Calculated properties

compound & case & method & remark & result \\
\hline
Mg_Co in CoSi2(110) (top surface layer, Co/Si-terminated) & optimized geometry has Mg off its nominal site & r²SCAN+rVV10 on rescaled rev-vdW-DF2 geometries & the same calculation in rev-vdW-DF2 missed its lab check on pure metals & E_sub (Mg from Mg(s), Co to FM Co(s)) 0.41 eV; energy change on moving the impurity to this site from an equivalent site 3.8 Å below the surface -2.83 eV \\
In in place of one Mo atom 4.6 Å below the Mo/Si-terminated tetragonal MoSi2(110) surface & - & RPBE on rescaled rev-vdW-DF2 geometries & the same calculation in rev-vdW-DF2 missed its lab check on pure metals & energy change on replacing one molybdenum atom with indium drawn from gaseous InH3 less 3/2 H2, the removed atom going to solid molybdenum 3.41 eV \\
N-terminated ε-TaN(10-11) with Sb in place of one N atom 0.8 Å below the surface & optimized geometry has Sb off its nominal site & rev-vdW-DF2 & this method missed its lab check on pure metals & substitution energy of Sb for N, Sb from gaseous SbH3 minus 3/2 H2, N returned to gaseous NH3 minus 3/2 H2 -0.47 eV; energy change on moving the impurity to this site from an equivalent site 4.8 Å below the surface -8.94 eV \\
Ag in place of one Ti atom 4.6 Å below the Si/Ti-terminated C54-TiSi2(131) surface & axes a < b < c & rev-vdW-DF2 & this method missed its lab check on pure metals & reaction energy ΔE for host + Ag(s) → Ag-substituted host + Ti(s) 3.01 eV \\
one In atom replacing an Ni atom in the topmost plane of the spin-polarized, ferromagnetic Ni(100) surface & - & rev-vdW-DF2 & this method missed its lab check on pure metals & In_Ni defect formation energy with chemical potentials from gas-phase InH3 minus 3/2 H2 for In and the ferromagnetic elemental solid for Ni -3.54 eV; energy change on moving the impurity to this site from an equivalent site 5.2 Å below the surface -1.70 eV \\
H_Ru in Ru(10-11) (site depth 4.4 Å) & H at the vacancy edge, cost of creating the vacancy included & rev-vdW-DF2 & this method missed its lab check on pure metals & E_f(H_Ru) with μ_H = ½ E(H2, g) and μ_Ru from bulk Ru 2.60 eV \\
RuAl(110) slab with one Zn atom substituted at the Ru site 4.2 Å below its Al/Ru-terminated surface & - & BEEF-vdW on rescaled rev-vdW-DF2 geometries & the same calculation in rev-vdW-DF2 missed its lab check on pure metals & reaction energy ΔE for host + Zn(s) → Zn-substituted host + Ru(s) 0.61 eV \\
TiSi(210) slab with one Pt atom substituted at the Ti site 0.4 Å below its Si/Ti-terminated surface & unit-cell axes b < c < a & rev-vdW-DF2 & this method missed its lab check on pure metals & reaction energy ΔE for host + Pt(s) → Pt-substituted host + Ti(s) -0.01 eV; energy change on moving the impurity to this site from an equivalent site 5.1 Å below the surface -1.75 eV \\
Mo in place of one Si atom in the top plane of the Si/Ti-terminated Ti5Si3(0001) surface & - & RPBE on rescaled rev-vdW-DF2 geometries & the same calculation in rev-vdW-DF2 missed its lab check on pure metals & reaction energy ΔE for host + Mo(s) → Mo-substituted host + Si(s) 2.43 eV; energy change on moving the impurity to this site from an equivalent site 5.1 Å below the surface -0.42 eV \\
S in place of one N atom 4.3 Å below the TiN(100) surface & - & rev-vdW-DF2 & this method missed its lab check on pure metals & substitution energy (S taken from gaseous H2S minus H2, N returned to gaseous NH3 minus 3/2 H2) 2.57 eV \\
single Ga_Si defect in the first atomic layer of Ni/Si-terminated NiSi(010) & indices refer to a cell with b < a < c & RPBE on rescaled rev-vdW-DF2 geometries & the same calculation in rev-vdW-DF2 missed its lab check on pure metals & energy change on replacing one silicon atom with gallium drawn from gaseous GaH3 less 3/2 H2, the removed atom going to solid silicon -1.37 eV; energy change on moving the impurity to this site from an equivalent site 5.0 Å below the surface -0.53 eV \\